Sc2ZrO5 (space group Cmc21); the study of doping limits (r2SCAN, against HSE06's band edges); CBM energy minus n-type Fermi-level pinning energy 1.14 eV; p-type doping limit above the VBM 2.38 eV
S1 Se4 Zn5 (space group R3m); the study of doping limits (r2SCAN+rVV10, against HSE06's band edges); CBM energy minus n-type Fermi-level pinning energy 0.01 eV; p-type doping limit above the VBM -0.53 eV; min(n-type doping limit below CBM, p-type doping limit above VBM) -0.53 eV
Cs1 O1 Tl1 (space group C2/m); the study of doping limits (r2SCAN+rVV10, against HSE06's band edges); CBM energy minus n-type Fermi-level pinning energy -0.36 eV
Cl6 K2 Sn1 (space group P2_1/c); the study of doping limits (r2SCAN, against HSE06's band edges); CBM energy minus n-type Fermi-level pinning energy 0.27 eV